{"compound": "Li2NbAsO6", "space_group": "R3", "method": "MACE-MPA-0 (machine-learned potential)", "elastic stiffness c44 [GPa]": 13.46, "Poisson's ratio (Hill)": 0.319, "polycrystalline longitudinal sound velocity [km/s]": 5.206, "isotropic aggregate VS [km/s]": 2.683, "Debye temperature from elastic constants [K]": 404.1}
{"compound": "Sc2In2AlN5", "space_group": "I4mm", "method": "PBEsol", "remark": "doubtful: it includes the strain energy of another functional's geometry", "formation enthalpy [eV atom⁻¹]": -1.14}
{"compound": "Sn2Ge3SiN8", "space_group": "Pm, no. 6", "system": "(001) biaxial strain, ε = +2%", "method": "GLLB-SC", "remark": "doubtful", "directional harmonic mean hole mass ⟨1/mh*⟩⁻¹ [mₑ]": 2.031}
{"compound": "InGaSe2", "space_group": "R3m", "method": "GW (G₀W₀@PBE)", "calculated bandgap energy [eV]": 1.11}